Simulation summary

NaNi(SO4)F (C2/c) was studied in r2SCAN+U, where its bulk modulus equals 75 GPa.

Sc3AlO6 (R-3) was studied in r²SCAN, where its κL along a at 600 K (BTE, r2SCAN) equals 8.52 W m⁻¹ K⁻¹, its r2SCAN lattice thermal conductivity κL in the b direction at 600 K from the phonon Boltzmann equation equals 8.52 W m⁻¹ K⁻¹, its c-axis κ_lat at 600 K from first-principles Boltzmann transport (r²SCAN) equals 7.43 W m⁻¹ K⁻¹, its κ-weighted median phonon MFP (r2SCAN, BTE, 600 K) equals 23.0 nm, its κL (avg., isotopically pure, 600 K, r2SCAN-BTE) equals 8.16 W m⁻¹ K⁻¹ and its four-phonon scattering fraction for heat-carrying modes at 600 K from the Boltzmann transport equation with r2SCAN equals 5.0 %.

Within Boltzmann equation in r2SCAN+rVV10, AgAlTeS (Cc) is found to have an off-diagonal fraction κOD/κL at 300 K (BTE, r2SCAN) of 7.98 %, a r2SCAN Boltzmann-transport lattice thermal conductivity anisotropy (highest/lowest direction) at 300 K of 1.48, a minimum over directions of the lattice thermal conductivity κl at 300 K from r2SCAN Boltzmann transport of 0.88 W m⁻¹ K⁻¹, a ⟨Γ/ω⟩ (phonon BTE, r2SCAN, 300 K) of 3.32 % and a direction-averaged lattice thermal conductivity κL at 300 K from dispersion-corrected r2SCAN of 1.07 W m⁻¹ K⁻¹.

NaCaNdF₆ (101̄1) (P3) was studied in r²SCAN, where its E_surf equals 0.7 J m-2.

Within r2SCAN+rVV10, MnSn₄ (I4/mmm) is found to have a maximum local magnetic moment of 3.68 Bohr magnetons, a magnetic polarization J of 0.32 T, an absolute value of the spin polarization at EF of 18 % and an energetic preference for ferromagnetism over the lowest-lying alternative ordering of 29 meV per magnetic atom.

Sc₂In₂N (R3̄m) was studied in linear response in r2SCAN, where its electron-phonon coupling parameter λel-ph equals 0.47.

Within r²SCAN, RbPd₂Tl₉ (P6/mmm) is found to have a volume per atom of 29 Å³ per atom.

Cs2AgNbSe4 (Fddd) was studied in DD-r2SCANH with spin-orbit coupling, where its computed E_gap equals 3.5 eV.

Pd₃C (R3̄c) was studied in r²SCAN, where its mean imaginary relative permittivity ε″ due to interband transitions in the 800–2500 nm range equals 36.1, its spectrally averaged (700–1350 nm) volume-normalised absorption of a small nanosphere in water equals 6.2 μm² per μm³ and its spectrally averaged (400–700 nm) volume-normalised absorption of a small nanosphere in water equals 17.0 μm² per μm³.

Within r2SCAN+rVV10, BiIn2Te3 (P-3m1) is found to have a volume per atom of 32 Å³ per atom.

LaMoO3 (Pnma) (temperature: 300) was studied in Boltzmann equation in r2SCAN+U (remark: without scattering by spins), where its r2SCAN+U direction-averaged lattice thermal conductivity κL at 300 K equals 5.20 W m⁻¹ K⁻¹, its lattice thermal conductivity along the least conductive direction at 300 K (BTE, r2SCAN+U) equals 5.02 W m⁻¹ K⁻¹ and its lattice thermal conductivity anisotropy κ_max/κ_min at 300 K (r2SCAN+U, BTE) equals 1.07.

Within r²SCAN, ZrNb₂C₂ (Immm) is found to have a volume per atom of 14 Å³ per atom.